Simulation summary

Calculations on Mg-doped antipolar orthorhombic Pbca Hf0.5Zr0.5O2 with 6.25% Mg on the cation sites and 3.12% charge-compensating O vacancies on the O sites (polar-phase (111) in-plane lattice, ε∥ = -2%, this phase in its lowest-energy epitaxial orientation, single quasirandom Hf15Zr15Mg2O62 supercell) with HSE06 on r2SCAN+rVV10 geometries (remark: not checked against measurements) yield a highest filled level relative to the polar Pca21 film's (aligned at the anions) of -0.09 eV and a lowest empty level relative to the polar Pca21 film's (aligned at the anions) of -0.21 eV.

Calculations on tetragonal (P42/nmc) HfO2 with Y on 6.25% of the cation sites and compensating vacancies on 1.56% of the O sites (clamped to the polar phase's (001) plane at -2% biaxial strain, in its own lowest orientation, one quasi-random Hf30Y2O63 cell) with HSE06 on r2SCAN+rVV10 geometries (remark: not checked against measurements) yield a highest filled level relative to the polar Pca21 film's (aligned at the anions) of -0.05 eV and a lowest empty level relative to the polar Pca21 film's (aligned at the anions) of 1.03 eV.